compound	space group	case	functional	remark	result
Tl2MnSnBr6	R-3	-	PET-OMat-S (machine-learned potential)	-	elastic constant C44 6.96 GPa; Poisson's ratio (Hill average) 0.362; longitudinal speed of sound in a polycrystal 2.388 km/s; transverse speed of sound in a polycrystal 1.109 km/s; elastic Debye temperature 114.5 K
Sc2SeS	P63/mmc	(11-20) surface, 3.7 Å film	r²SCAN	-	surface energy 0.85 J/m2
HI2La	-	neutral H vacancy in a sheet, 64-atom cell	HSEsol	-	electron affinity 3.35 eV
hexagonal Al3FeTi2 (10-10)	#194	8.7 Å film	HSE	-	net magnetic moment 0.56 μB/atom
tetragonal Al3Co2Pd (110)	#123	7.9 Å film	GAM	-	density of states within about 0.2 eV of the Fermi level 0.551 states/eV per atom; spin polarisation near the Fermi level -37.34 %; largest spin moment on one atom 1.084 μB
tetragonal HfRh4SiZn2	#123	As on the Si site, 1 in 4	r²SCAN+SOC	-	density of states within about 0.4 eV of the Fermi level 0.257 states/eV per atom
tetragonal CoCr8	#139	-	r²SCAN	-	formation energy 0.29 eV/atom
monoclinic Bi4Cl4S2SeTe	#8	-	LDA	doubtful: it includes the strain energy of another functional's geometry	energy of mixing from Bi2STeCl2 and Bi2SSeCl2 in the P3m1 structure 1.462 meV/atom
tetragonal SeSi2TeZr2	#99	As on the Si site, 1 in 8	r²SCAN	-	lattice constant a 3.635 Å; lattice constant c 9.712 Å; mean distance from the doped site to its 8 nearest neighbours 2.723 Å; change in volume per atom 2.318 %
orthorhombic Al3CoCu2Hf2Zr (110)	#38	7.5 Å film	GGA-PBEsol	-	density of states within about 0.2 eV of the Fermi level 0.927 states/eV per atom
rhombohedral Cl6RbRu	#166	-	DD-r²SCANH	-	calculated widest gap near the Fermi level 1.948 eV; calculated gap between filled and empty levels 1.948 eV; largest spin moment on one atom 2.065 μB
Y8InSe4	I4/m	(101) surface, 3.8 Å film	GGA-PBEsol	-	surface energy 1.05 J/m2
monoclinic TaTe6Zr2	#12	-	r²SCAN+D3(BJ)	-	mean spacing of the layers 6.776 Å
In3AlSb4	Fmm2	-	GGA-PBEsol	-	volume 33.2 Å³/atom
trigonal KRhTe2 (10-10)	#164	10.6 Å film	r²SCAN+D3(BJ)	-	electron affinity 4.00 eV
orthorhombic BaF12Mg2Pb3	#38	-	HSE	doubtful: the cell and its end members may not have kept one structure	energy of mixing from Ba2MgF6 and Pb2MgF6 in the I4/mmm structure -12.44 meV/atom